Simulation summary

crystal	symmetry	system	functional	remark	result
cubic PdSe2	-	-	r2SCAN+rVV10	-	density of states within about 0.4 eV of the Fermi energy 0.551 states/eV per atom
CGe5Si	Imm2	In substitutional on Ge (In_Ge) (site 7 of 10), 10% In	DFT (PBEsol)	doubtful	density of states within about 0.4 eV of the Fermi energy 0.178 states/eV per atom
C15 Ir2Pu	-	W substitutional on Pu (W_Pu), 1 in 8	DFT-LDA	-	density of states within about 0.4 eV of the Fermi energy 2.092 states/eV per atom; degree of spin polarisation around E_F 60.56 %; total magnetic moment per cell 32.15 Bohr magnetons; largest on-site spin moment 4.632 Bohr magnetons
Bi2Te3-type In2Te3	R-3m	-	HSE06 hybrid DFT	-	density of states within about 0.4 eV of the Fermi energy 0.221 states/eV per atom
Nb5Ta6	C2/m	neutral Nb antisite on the Ta site (Nb_Ta) (site 1 of 3), 33-atom cell	DFT (PBEsol)	-	density of states within about 0.4 eV of the Fermi energy 1.346 states/eV per atom
Ag4Cu	I4/mmm	neutral missing Ag atom (V_Ag) (next to 8 Ag and 4 Cu), 25-atom cell	rev-vdW-DF2	-	density of states within about 0.4 eV of the Fermi energy 0.274 states/eV per atom
Au5SbZn	P4/mmm	-	DFT (PBEsol)	-	density of states within about 0.4 eV of the Fermi energy 0.386 states/eV per atom
C4Ge2Si5Sn	Pmm2	B substitutional on C (B_C) (site 1 of 4), 1 in 16	DFT (PBEsol)	-	density of states within about 0.4 eV of the Fermi energy 0.142 states/eV per atom
Ni2Sc5Sn	Fmmm	Pd substitutional on Ni (Pd_Ni), 1 in 8	BLYP	-	density of states within about 0.4 eV of the Fermi energy 1.163 states/eV per atom
S2SnTe2Zr	P3m1	-	HSE06 hybrid DFT	-	density of states within about 0.4 eV of the Fermi energy 0.238 states/eV per atom
GaMoTa2	P4/mmm	Sn substitutional on Ga (Sn_Ga), 1 in 8	DFT (PBEsol)	-	density of states within about 0.4 eV of the Fermi energy 0.593 states/eV per atom
Pt3Si	C2/m	-	HSE06 hybrid DFT	-	density of states within about 0.4 eV of the Fermi energy 0.199 states/eV per atom
Fe4Ni5Rh4	P-1	neutral Ni antisite on the Fe site (Ni_Fe), 26-atom cell	r2SCAN+rVV10	-	density of states within about 0.4 eV of the Fermi energy 0.764 states/eV per atom; degree of spin polarisation around E_F -37.27 %; total magnetic moment per cell 36.56 Bohr magnetons; largest on-site spin moment 3.261 Bohr magnetons
AlC3Ta4	P6_3/mmc	Au substitutional on Al (Au_Al), 25% Au	DFT-LDA	-	density of states within about 0.4 eV of the Fermi energy 0.314 states/eV per atom
N4NbVZr2	P1	-	r2SCAN+rVV10	-	density of states within about 0.4 eV of the Fermi energy 0.270 states/eV per atom
MgZrPtAg	F-43m	Ta substituting for Zr, 1 in 8	BEEF-vdW	-	density of states within about 0.4 eV of the Fermi energy 0.639 states/eV per atom